β-ZrF$_{4}$(100) with one ZrF$_{4}$ adunit, reaction Zr* + 4 F* + 2 Hdmae(g) → ZrF2(dmae)2(g) + 2 HF(g) (dmae = 2-dimethylaminoethoxide) at the added Zr atom (originally bonded to 6 F), 1.54 nm^2 surface supercell | HSE06-D3(BJ)//r2SCAN+rVV10 (remark: r2SCAN+rVV10 missed its lab check on which materials etch) | overall reaction energy per atom removed: 1.43 eV
5-coordinate surface site on α-AlF$_{3}$(01-12), reaction Al* + 3 F* + 3 Hdmae(g) → Al vacancy + Al(dmae)3(g) + 3 HF(g) (dmae = 2-dimethylaminoethoxide) at a top Al atom (originally bonded to 5 F), 1.92 nm^2 surface supercell | ωB97M-V//r2SCAN+rVV10 (remark: r2SCAN+rVV10 missed its lab check on which materials etch) | overall reaction energy per atom removed: 5.16 eV